Simulation summary

## Mo_6 cluster on α-cristobalite SiO2(101) (4.9 NH2/nm²), lowest-energy geometry found, no chemical reaction with the support
HSE06+D3(BJ)//r²SCAN+rVV10 results
remark: the same calculation in r2SCAN+rVV10 missed its lab check; may include a change of the surface itself; rests on an intact structure that is metastable against reacting with the surface; the program warned about an electronic state; the surface is metastable, as it has a lower form
island binding energy per atom with respect to well-separated adatoms (> 0 if bound): 2.22 eV

## Co_2 on clean Ti-terminated TiN(111), lowest-energy geometry found, no chemical reaction with the support
DFT-PBEsol results
remark: the same calculation in r2SCAN+rVV10 missed its lab check; includes a change of the slab's own moment; the program warned about an electronic state; the slab's magnetism may be an artefact; its magnetic state differs between methods
island binding energy per atom with respect to well-separated adatoms (> 0 if bound): 0.06 eV
E_(N−1) + E_1 − E_N (adsorbed clusters and isolated adatom): 0.13 eV

## a 4-atom Sn cluster on bare Si(100), with buckled dimers (p(2×2)), lowest form found, unreacted with the surface
rev-vdW-DF2 results
remark: the same calculation in r2SCAN+rVV10 missed its lab check; may include a change of the surface itself; a cluster changed between flat and heaped in this method; the flat form isn't level
island binding energy per atom with respect to well-separated adatoms (> 0 if bound): 0.40 eV
E_(N−1) + E_1 − E_N (adsorbed clusters and isolated adatom): 0.27 eV